First-principles data

DFT (PBEsol) predicts that tetragonal TiVAl2 (space group I4/mmm) has a calculated band gap of 0.0 eV. hybrid DFT (HSE06) gives monoclinic Te3SO12 (space group P2_1) a calculated band gap of 2.1 eV. DFT (r2SCAN) gives V3Mn2 (space group R-3m) a density of 6.75 g/cm³, a cohesive energy of 4.24 eV/atom and a states at Fermi level of 0.747 per eV per atom. DFT (r2SCAN) gives triclinic Au4GeAs7 (space group P1) an energy of formation of 0.0 eV per atom.